Simulation summary

According to MACE-MPA-0 (machine-learned potential), orthorhombic In$_{4}$Al$_{2}$B$_{2}$Sb$_{5}$As$_{3}$ in Imm2, #44 (remark: doubtful: the cell and its end members may not have kept one structure) has an In$_{2}$AlBAs$_{4}$–In$_{2}$AlBSb$_{4}$ mixing energy (Amm2 endmembers as reference) of 46.57 meV atom⁻¹.